DFT results

1. CoIr3Sb4Te4 (R3), +2.4% biaxial strain in the (0001) plane: PET-OMat-S (machine-learned potential) average volume per atom 22.9 Å³ per atom
2. Cu2CdSnSSe3 (Cm): PET-OMAD-S (machine-learned potential) average volume per atom 23.1 Å³ per atom